Calculated properties

| Compound | Space group | System | Functional | Total spin magnetic moment of the cell [μB] | Maximum atom-resolved spin moment [μB] |
|---|---|---|---|---|---|
| WMoS3Te | P3m1 | neutral S vacancy (site 1 of 3), 24-atom cell | PBE | 0.000 | 0.000 |